Relaxed structures from a DFT study of CH3CH2CH2CH2 adsorbed on Al/Cu-terminated η2-CuAl(001) (axes b < c < a)

They can include metastable forms and reference structures, such as a clean host or a free molecule. Learned potentials proposed many of the starting structures, and made any amorphous part.

A slab (Al60C4Cu55H9), relaxed in rev-vdW-DF2 with the first 80 atoms held:
128
Lattice="11.861 0 0 -5.7262 10.3872 0 0 0 30" pbc="T T F"
Al 3.222 1.439 6
Cu 5.719 1.651 6.026
Al -0.295 3.516 6
Cu 2.202 3.728 6.026
Al 8.048 5.594 6
Cu -1.315 5.806 6.026
Al 4.531 7.671 6
Cu 7.028 7.883 6.026
Al 1.013 9.749 6
Cu 3.511 9.961 6.026
Al 8.217 1.863 6.053
Al 4.699 3.94 6.053
Al 1.182 6.018 6.053
Al -2.335 8.095 6.053
Al 6.008 10.173 6.053
Cu 1.074 1.818 7.314
Cu 9.417 3.895 7.314
Cu 5.9 5.973 7.314
Cu 2.382 8.05 7.314
Cu -1.135 10.128 7.314
Cu 10.333 1.429 7.399
Cu 6.815 3.507 7.399
Cu 3.298 5.584 7.399
Cu -0.219 7.662 7.399
Cu -3.737 9.739 7.399
Al 5.745 1.694 8.638
Al 2.228 3.772 8.638
Al -1.29 5.849 8.638
Al 7.054 7.926 8.638
Al 3.536 10.004 8.638
Al 2.954 0.985 8.86
Al -0.563 3.063 8.86
Al 7.78 5.14 8.86
Al 4.263 7.217 8.86
Al 0.745 9.295 8.86
Al 0.163 0.276 9.083
Al 8.507 2.353 9.083
Al 4.989 4.431 9.083
Al 1.472 6.508 9.083
Al -2.046 8.586 9.083
Cu 7.436 0.541 10.321
Cu 3.919 2.618 10.321
Cu 0.401 4.696 10.321
Cu -3.116 6.773 10.321
Cu 5.227 8.851 10.321
Cu 4.834 0.152 10.406
Cu 1.317 2.229 10.406
Cu -2.201 4.307 10.406
Cu 6.143 6.384 10.406
Cu 2.625 8.462 10.406
Al 9.552 0.107 11.668
Cu 0.189 0.319 11.694
Al 2.686 0.531 11.72
Al 6.035 2.185 11.668
Cu 8.532 2.397 11.694
Al -0.832 2.608 11.72
Al 2.517 4.262 11.668
Cu 5.015 4.474 11.694
Al 7.512 4.686 11.72
Al -1 6.34 11.668
Cu 1.497 6.551 11.694
Al 3.995 6.763 11.72
Al -4.518 8.417 11.668
Cu -2.02 8.629 11.694
Al 0.477 8.841 11.72
Cu 7.404 0.486 12.982
Cu 3.886 2.564 12.982
Cu 0.369 4.641 12.982
Cu -3.148 6.718 12.982
Cu 5.195 8.796 12.982
Cu 4.802 0.097 13.067
Cu 1.284 2.175 13.067
Cu -2.233 4.252 13.067
Cu 6.111 6.33 13.067
Cu 2.593 8.407 13.067
Al 0.214 0.362 14.305
Al 8.557 2.44 14.305
Al 5.04 4.517 14.305
Al 1.523 6.595 14.305
Al -1.995 8.672 14.305
Al 5.789 1.76 14.533
Al 2.269 3.838 14.536
Al -1.249 5.916 14.535
Al 7.095 8.005 14.521
Al 3.543 10.017 14.618
Al 4.32 7.237 14.732
Al 0.734 9.352 14.731
Al 2.982 1.039 14.755
Al -0.529 3.118 14.751
Al 7.812 5.194 14.757
Cu 10.262 1.303 16.039
Cu 6.735 3.376 16.067
Cu 3.214 5.453 16.072
Cu -0.293 7.524 16.07
Cu -3.816 9.608 16.068
Cu 7.719 0.971 16.17
Cu 4.184 3.058 16.18
Cu 0.673 5.152 16.196
Cu -2.854 7.218 16.174
Cu 5.464 9.308 16.171
Al 0.576 0.98 17.15
Al 8.938 3.079 17.101
Al 5.413 5.162 17.115
Al 1.94 7.303 17.111
Al -1.61 9.312 17.111
Cu 4.362 7.398 17.218
Cu 0.851 9.47 17.217
Cu 3.054 1.143 17.262
Al 5.547 1.317 17.318
Cu -0.466 3.225 17.256
Al 2.002 3.381 17.307
Cu 7.873 5.308 17.264
Al -1.514 5.473 17.311
Al 6.821 7.563 17.282
Al 3.379 9.75 17.667
H 11.604 0.181 19.262
C 9.441 0.053 19.529
H 9.123 1.112 19.51
H 5.162 8.167 19.817
H -4.283 8.886 20.008
C 5.138 10.309 20.066
H 3.009 9.922 20.204
C 5.473 8.91 20.577
H 11.069 0.662 20.863
C 6.952 8.725 20.903
H 7.164 7.714 21.281
H 4.856 8.703 21.468
H -4.575 9.447 21.664

A slab (Al60C4Cu55H9), relaxed in rev-vdW-DF2 with the first 80 atoms held:
128
Lattice="11.861 0 0 -5.7262 10.3872 0 0 0 30" pbc="T T F"
Al 3.222 1.439 6
Cu 5.719 1.651 6.026
Al -0.295 3.516 6
Cu 2.202 3.728 6.026
Al 8.048 5.594 6
Cu -1.315 5.806 6.026
Al 4.531 7.671 6
Cu 7.028 7.883 6.026
Al 1.013 9.749 6
Cu 3.511 9.961 6.026
Al 8.217 1.863 6.053
Al 4.699 3.94 6.053
Al 1.182 6.018 6.053
Al -2.335 8.095 6.053
Al 6.008 10.173 6.053
Cu 1.074 1.818 7.314
Cu 9.417 3.895 7.314
Cu 5.9 5.973 7.314
Cu 2.382 8.05 7.314
Cu -1.135 10.128 7.314
Cu 10.333 1.429 7.399
Cu 6.815 3.507 7.399
Cu 3.298 5.584 7.399
Cu -0.219 7.662 7.399
Cu -3.737 9.739 7.399
Al 5.745 1.694 8.638
Al 2.228 3.772 8.638
Al -1.29 5.849 8.638
Al 7.054 7.926 8.638
Al 3.536 10.004 8.638
Al 2.954 0.985 8.86
Al -0.563 3.063 8.86
Al 7.78 5.14 8.86
Al 4.263 7.217 8.86
Al 0.745 9.295 8.86
Al 0.163 0.276 9.083
Al 8.507 2.353 9.083
Al 4.989 4.431 9.083
Al 1.472 6.508 9.083
Al -2.046 8.586 9.083
Cu 7.436 0.541 10.321
Cu 3.919 2.618 10.321
Cu 0.401 4.696 10.321
Cu -3.116 6.773 10.321
Cu 5.227 8.851 10.321
Cu 4.834 0.152 10.406
Cu 1.317 2.229 10.406
Cu -2.201 4.307 10.406
Cu 6.143 6.384 10.406
Cu 2.625 8.462 10.406
Al 9.552 0.107 11.668
Cu 0.189 0.319 11.694
Al 2.686 0.531 11.72
Al 6.035 2.185 11.668
Cu 8.532 2.397 11.694
Al -0.832 2.608 11.72
Al 2.517 4.262 11.668
Cu 5.015 4.474 11.694
Al 7.512 4.686 11.72
Al -1 6.34 11.668
Cu 1.497 6.551 11.694
Al 3.995 6.763 11.72
Al -4.518 8.417 11.668
Cu -2.02 8.629 11.694
Al 0.477 8.841 11.72
Cu 7.404 0.486 12.982
Cu 3.886 2.564 12.982
Cu 0.369 4.641 12.982
Cu -3.148 6.718 12.982
Cu 5.195 8.796 12.982
Cu 4.802 0.097 13.067
Cu 1.284 2.175 13.067
Cu -2.233 4.252 13.067
Cu 6.111 6.33 13.067
Cu 2.593 8.407 13.067
Al 0.214 0.362 14.305
Al 8.557 2.44 14.305
Al 5.04 4.517 14.305
Al 1.523 6.595 14.305
Al -1.995 8.672 14.305
Al 2.273 3.838 14.533
Al -1.249 5.914 14.537
Al 7.094 7.996 14.534
Al 3.576 10.074 14.531
Al 5.749 1.71 14.614
Al 2.943 1.043 14.734
Al 7.813 5.198 14.75
Al 0.799 9.314 14.73
Al -0.534 3.115 14.754
Al 4.297 7.269 14.757
Cu 6.745 3.381 16.035
Cu 7.673 0.991 16.149
Cu 10.254 1.299 16.07
Cu 3.219 5.453 16.069
Cu -0.304 7.53 16.071
Cu -3.81 9.602 16.072
Cu 4.203 3.05 16.175
Cu 0.667 5.136 16.179
Cu -2.844 7.23 16.194
Cu 5.486 9.298 16.18
Al 0.6 1.003 17.113
Al 8.922 3.063 17.139
Al 5.421 5.153 17.108
Al 1.898 7.244 17.11
Al -1.576 9.378 17.113
Cu 3.064 1.16 17.221
Cu 0.847 9.473 17.215
Cu -0.462 3.223 17.261
Al 2.03 3.394 17.318
Cu 7.877 5.305 17.254
Al -1.515 5.461 17.31
Cu 4.355 7.387 17.263
Al 6.829 7.551 17.309
Al 3.301 9.653 17.312
Al 5.596 1.437 17.653
H 8.124 2.452 19.133
C 6.018 2.072 19.514
H 5.657 3.116 19.584
C 7.477 1.994 19.932
H 7.813 0.94 19.972
H 5.394 1.479 20.207
H 9.931 3.08 20.742
C 7.84 2.709 21.233
H 7.528 3.765 21.154
C 9.332 2.626 21.549
H 9.658 1.579 21.652
H 7.248 2.272 22.056
H 9.58 3.148 22.484

A slab (Al60C4Cu55H9), relaxed in rev-vdW-DF2 with the first 80 atoms held:
128
Lattice="11.861 0 0 -5.7262 10.3872 0 0 0 30" pbc="T T F"
Al 3.222 1.439 6
Cu 5.719 1.651 6.026
Al -0.295 3.516 6
Cu 2.202 3.728 6.026
Al 8.048 5.594 6
Cu -1.315 5.806 6.026
Al 4.531 7.671 6
Cu 7.028 7.883 6.026
Al 1.013 9.749 6
Cu 3.511 9.961 6.026
Al 8.217 1.863 6.053
Al 4.699 3.94 6.053
Al 1.182 6.018 6.053
Al -2.335 8.095 6.053
Al 6.008 10.173 6.053
Cu 1.074 1.818 7.314
Cu 9.417 3.895 7.314
Cu 5.9 5.973 7.314
Cu 2.382 8.05 7.314
Cu -1.135 10.128 7.314
Cu 10.333 1.429 7.399
Cu 6.815 3.507 7.399
Cu 3.298 5.584 7.399
Cu -0.219 7.662 7.399
Cu -3.737 9.739 7.399
Al 5.745 1.694 8.638
Al 2.228 3.772 8.638
Al -1.29 5.849 8.638
Al 7.054 7.926 8.638
Al 3.536 10.004 8.638
Al 2.954 0.985 8.86
Al -0.563 3.063 8.86
Al 7.78 5.14 8.86
Al 4.263 7.217 8.86
Al 0.745 9.295 8.86
Al 0.163 0.276 9.083
Al 8.507 2.353 9.083
Al 4.989 4.431 9.083
Al 1.472 6.508 9.083
Al -2.046 8.586 9.083
Cu 7.436 0.541 10.321
Cu 3.919 2.618 10.321
Cu 0.401 4.696 10.321
Cu -3.116 6.773 10.321
Cu 5.227 8.851 10.321
Cu 4.834 0.152 10.406
Cu 1.317 2.229 10.406
Cu -2.201 4.307 10.406
Cu 6.143 6.384 10.406
Cu 2.625 8.462 10.406
Al 9.552 0.107 11.668
Cu 0.189 0.319 11.694
Al 2.686 0.531 11.72
Al 6.035 2.185 11.668
Cu 8.532 2.397 11.694
Al -0.832 2.608 11.72
Al 2.517 4.262 11.668
Cu 5.015 4.474 11.694
Al 7.512 4.686 11.72
Al -1 6.34 11.668
Cu 1.497 6.551 11.694
Al 3.995 6.763 11.72
Al -4.518 8.417 11.668
Cu -2.02 8.629 11.694
Al 0.477 8.841 11.72
Cu 7.404 0.486 12.982
Cu 3.886 2.564 12.982
Cu 0.369 4.641 12.982
Cu -3.148 6.718 12.982
Cu 5.195 8.796 12.982
Cu 4.802 0.097 13.067
Cu 1.284 2.175 13.067
Cu -2.233 4.252 13.067
Cu 6.111 6.33 13.067
Cu 2.593 8.407 13.067
Al 0.214 0.362 14.305
Al 8.557 2.44 14.305
Al 5.04 4.517 14.305
Al 1.523 6.595 14.305
Al -1.995 8.672 14.305
Al 5.786 1.762 14.533
Al 2.267 3.845 14.527
Al 7.097 7.993 14.534
Al 3.578 10.071 14.536
Al -1.281 5.864 14.616
Al -0.508 3.081 14.73
Al 7.771 5.198 14.732
Al 2.988 1.038 14.757
Al 4.291 7.272 14.756
Al 0.779 9.352 14.755
Cu -0.294 7.537 16.044
Cu 10.249 1.298 16.073
Cu 6.739 3.37 16.067
Cu 3.224 5.452 16.068
Cu -3.813 9.609 16.068
Cu 7.707 0.998 16.195
Cu 4.179 3.063 16.174
Cu 0.645 5.154 16.174
Cu -2.832 7.205 16.17
Cu 5.497 9.292 16.18
Al 0.591 1.009 17.112
Al 8.971 3.15 17.102
Al 5.428 5.157 17.114
Al 1.901 7.233 17.108
Al -1.616 9.308 17.115
Cu -0.463 3.242 17.216
Cu 7.887 5.315 17.216
Cu 3.048 1.155 17.266
Al 5.52 1.319 17.31
Al 2 3.417 17.302
Cu 4.369 7.379 17.263
Al 6.86 7.551 17.321
Cu 0.845 9.46 17.262
Al 3.319 9.625 17.311
Al -1.434 5.607 17.655
C -1.145 6.214 19.549
H -0.114 6.597 19.645
H -0.623 3.426 19.671
H -1.805 7.093 19.671
H 1.357 4.92 20.052
H -2.495 4.825 20.522
C -0.521 3.962 20.641
C -1.453 5.178 20.637
H 1.564 3.386 20.921
C 0.95 4.298 20.867
H -0.859 3.249 21.412
H -1.408 5.654 21.636
H 1.092 4.855 21.807

A slab (Al60C4Cu55H9), relaxed in rev-vdW-DF2 with the first 80 atoms held:
128
Lattice="11.861 0 0 -5.7262 10.3872 0 0 0 30" pbc="T T F"
Al 3.222 1.439 6
Cu 5.719 1.651 6.026
Al -0.295 3.516 6
Cu 2.202 3.728 6.026
Al 8.048 5.594 6
Cu -1.315 5.806 6.026
Al 4.531 7.671 6
Cu 7.028 7.883 6.026
Al 1.013 9.749 6
Cu 3.511 9.961 6.026
Al 8.217 1.863 6.053
Al 4.699 3.94 6.053
Al 1.182 6.018 6.053
Al -2.335 8.095 6.053
Al 6.008 10.173 6.053
Cu 1.074 1.818 7.314
Cu 9.417 3.895 7.314
Cu 5.9 5.973 7.314
Cu 2.382 8.05 7.314
Cu -1.135 10.128 7.314
Cu 10.333 1.429 7.399
Cu 6.815 3.507 7.399
Cu 3.298 5.584 7.399
Cu -0.219 7.662 7.399
Cu -3.737 9.739 7.399
Al 5.745 1.694 8.638
Al 2.228 3.772 8.638
Al -1.29 5.849 8.638
Al 7.054 7.926 8.638
Al 3.536 10.004 8.638
Al 2.954 0.985 8.86
Al -0.563 3.063 8.86
Al 7.78 5.14 8.86
Al 4.263 7.217 8.86
Al 0.745 9.295 8.86
Al 0.163 0.276 9.083
Al 8.507 2.353 9.083
Al 4.989 4.431 9.083
Al 1.472 6.508 9.083
Al -2.046 8.586 9.083
Cu 7.436 0.541 10.321
Cu 3.919 2.618 10.321
Cu 0.401 4.696 10.321
Cu -3.116 6.773 10.321
Cu 5.227 8.851 10.321
Cu 4.834 0.152 10.406
Cu 1.317 2.229 10.406
Cu -2.201 4.307 10.406
Cu 6.143 6.384 10.406
Cu 2.625 8.462 10.406
Al 9.552 0.107 11.668
Cu 0.189 0.319 11.694
Al 2.686 0.531 11.72
Al 6.035 2.185 11.668
Cu 8.532 2.397 11.694
Al -0.832 2.608 11.72
Al 2.517 4.262 11.668
Cu 5.015 4.474 11.694
Al 7.512 4.686 11.72
Al -1 6.34 11.668
Cu 1.497 6.551 11.694
Al 3.995 6.763 11.72
Al -4.518 8.417 11.668
Cu -2.02 8.629 11.694
Al 0.477 8.841 11.72
Cu 7.404 0.486 12.982
Cu 3.886 2.564 12.982
Cu 0.369 4.641 12.982
Cu -3.148 6.718 12.982
Cu 5.195 8.796 12.982
Cu 4.802 0.097 13.067
Cu 1.284 2.175 13.067
Cu -2.233 4.252 13.067
Cu 6.111 6.33 13.067
Cu 2.593 8.407 13.067
Al 0.214 0.362 14.305
Al 8.557 2.44 14.305
Al 5.04 4.517 14.305
Al 1.523 6.595 14.305
Al -1.995 8.672 14.305
Al 5.784 1.762 14.536
Al 2.264 3.842 14.533
Al 7.103 8 14.521
Al 3.575 10.072 14.535
Al -1.282 5.861 14.617
Al -0.508 3.08 14.731
Al 7.77 5.199 14.732
Al 2.987 1.036 14.755
Al 4.294 7.271 14.757
Al 0.777 9.352 14.751
Cu -0.296 7.538 16.039
Cu 10.248 1.298 16.07
Cu 6.742 3.369 16.072
Cu 3.223 5.451 16.067
Cu -3.813 9.607 16.068
Cu 7.705 0.999 16.196
Cu 4.176 3.063 16.18
Cu 0.642 5.151 16.17
Cu -2.83 7.201 16.171
Cu 5.49 9.294 16.174
Al 0.588 1.008 17.111
Al 8.977 3.146 17.111
Al 5.425 5.154 17.116
Al 1.899 7.236 17.101
Al -1.628 9.287 17.15
Cu -0.461 3.239 17.216
Cu 7.891 5.314 17.218
Cu 3.045 1.149 17.262
Al 5.512 1.308 17.307
Al 1.993 3.415 17.318
Cu 4.365 7.379 17.264
Al 6.848 7.547 17.281
Cu 0.841 9.459 17.256
Al 3.315 9.626 17.311
Al -1.436 5.588 17.666
H -1.938 8.166 19.26
C -0.995 6.215 19.528
H 0.084 6.452 19.51
H 8.177 6.371 19.817
H -4.233 8.833 20.003
C -1.802 7.396 20.064
H -1.106 5.346 20.203
C -3.187 7.007 20.576
H -1.256 7.935 20.861
C -4.07 8.209 20.9
H 6.804 7.902 21.277
H -3.068 6.369 21.469
H -3.602 8.854 21.66

A slab (Al60C4Cu55H9), relaxed in rev-vdW-DF2 with the first 80 atoms held:
128
Lattice="11.861 0 0 -5.7262 10.3872 0 0 0 30" pbc="T T F"
Al 3.222 1.439 6
Cu 5.719 1.651 6.026
Al -0.295 3.516 6
Cu 2.202 3.728 6.026
Al 8.048 5.594 6
Cu -1.315 5.806 6.026
Al 4.531 7.671 6
Cu 7.028 7.883 6.026
Al 1.013 9.749 6
Cu 3.511 9.961 6.026
Al 8.217 1.863 6.053
Al 4.699 3.94 6.053
Al 1.182 6.018 6.053
Al -2.335 8.095 6.053
Al 6.008 10.173 6.053
Cu 1.074 1.818 7.314
Cu 9.417 3.895 7.314
Cu 5.9 5.973 7.314
Cu 2.382 8.05 7.314
Cu -1.135 10.128 7.314
Cu 10.333 1.429 7.399
Cu 6.815 3.507 7.399
Cu 3.298 5.584 7.399
Cu -0.219 7.662 7.399
Cu -3.737 9.739 7.399
Al 5.745 1.694 8.638
Al 2.228 3.772 8.638
Al -1.29 5.849 8.638
Al 7.054 7.926 8.638
Al 3.536 10.004 8.638
Al 2.954 0.985 8.86
Al -0.563 3.063 8.86
Al 7.78 5.14 8.86
Al 4.263 7.217 8.86
Al 0.745 9.295 8.86
Al 0.163 0.276 9.083
Al 8.507 2.353 9.083
Al 4.989 4.431 9.083
Al 1.472 6.508 9.083
Al -2.046 8.586 9.083
Cu 7.436 0.541 10.321
Cu 3.919 2.618 10.321
Cu 0.401 4.696 10.321
Cu -3.116 6.773 10.321
Cu 5.227 8.851 10.321
Cu 4.834 0.152 10.406
Cu 1.317 2.229 10.406
Cu -2.201 4.307 10.406
Cu 6.143 6.384 10.406
Cu 2.625 8.462 10.406
Al 9.552 0.107 11.668
Cu 0.189 0.319 11.694
Al 2.686 0.531 11.72
Al 6.035 2.185 11.668
Cu 8.532 2.397 11.694
Al -0.832 2.608 11.72
Al 2.517 4.262 11.668
Cu 5.015 4.474 11.694
Al 7.512 4.686 11.72
Al -1 6.34 11.668
Cu 1.497 6.551 11.694
Al 3.995 6.763 11.72
Al -4.518 8.417 11.668
Cu -2.02 8.629 11.694
Al 0.477 8.841 11.72
Cu 7.404 0.486 12.982
Cu 3.886 2.564 12.982
Cu 0.369 4.641 12.982
Cu -3.148 6.718 12.982
Cu 5.195 8.796 12.982
Cu 4.802 0.097 13.067
Cu 1.284 2.175 13.067
Cu -2.233 4.252 13.067
Cu 6.111 6.33 13.067
Cu 2.593 8.407 13.067
Al 0.214 0.362 14.305
Al 8.557 2.44 14.305
Al 5.04 4.517 14.305
Al 1.523 6.595 14.305
Al -1.995 8.672 14.305
Al 2.275 3.837 14.534
Al -1.251 5.913 14.539
Al 7.093 7.996 14.533
Al 3.574 10.077 14.529
Al 5.75 1.71 14.619
Al 2.945 1.042 14.729
Al 7.81 5.198 14.749
Al 0.803 9.315 14.734
Al -0.531 3.115 14.752
Al 4.296 7.269 14.755
Cu 6.744 3.381 16.045
Cu 10.254 1.3 16.067
Cu 3.221 5.454 16.066
Cu -0.302 7.531 16.07
Cu -3.812 9.602 16.072
Cu 7.673 0.998 16.167
Cu 4.209 3.053 16.186
Cu 0.669 5.138 16.177
Cu -2.844 7.233 16.192
Cu 5.485 9.298 16.177
Al 0.596 1.004 17.114
Al 8.934 3.084 17.116
Al 5.42 5.152 17.114
Al 1.897 7.242 17.112
Al -1.573 9.384 17.104
Cu 3.058 1.162 17.208
Cu 0.848 9.475 17.221
Cu -0.458 3.227 17.259
Al 2.031 3.398 17.318
Cu 7.878 5.312 17.253
Al -1.509 5.471 17.315
Cu 4.356 7.385 17.262
Al 6.828 7.553 17.308
Al 3.301 9.644 17.304
Al 5.604 1.449 17.674
H 8.442 2.001 19.016
C 5.772 1.93 19.62
H 5.761 3.032 19.718
H 4.817 1.576 20.05
C 8.274 2.041 20.121
H 7.064 0.261 20.16
C 6.951 1.337 20.399
H 8.19 3.112 20.374
H 9.604 0.361 20.504
H 10.412 1.947 20.549
C 9.483 1.415 20.804
H 6.761 1.382 21.489
H 9.369 1.437 21.899
